DFT results

At the r2SCAN+SOC level, an IrLa$_{2}$(10$\bar{1}$0) slab (space group P$\bar{3}$m1) (3.6 Å slab) shows a computed band gap of 0.00 eV.

At the DFT-HSE06 level, a MgPdY(001) slab (space group Pnma) (17.1 Å slab) shows a computed band gap of 0.00 eV.

According to WC, a HfSe$_{2}$SnTe$_{2}$(100) slab (space group C2/m) (12.4 Å slab) has a computed band gap of 0.00 eV.

At the DFT-HSE06 level, ordered CuCNTe$_{0.25}$Se$_{0.25}$S$_{0.5}$ (space group Cm) shows a computed band gap of 2.97 eV.

At the rev-vdW-DF2+U+SOC level, the (101) surface of GdFe2B2 (space group I4/mmm) (13.4 Å film) shows a computed band gap of 0.00 eV.

At the M05 level, ordered CsRhSe$_{0.5}$S$_{1.5}$ (space group Cm) shows a computed band gap of 2.81 eV.

According to HSEsol, a (110)-oriented film of Cl$_{6}$Cs$_{2}$MnTl (thickness: approx. 8 Å, indexing: ordered cell, substitution: I for outermost Cl) has a computed band gap of 0.00 eV.

According to DFT-r2SCAN, the (10-11) surface of Ca4S3 (space group R-3m) (6.8 Å film) has a computed band gap of 0.00 eV.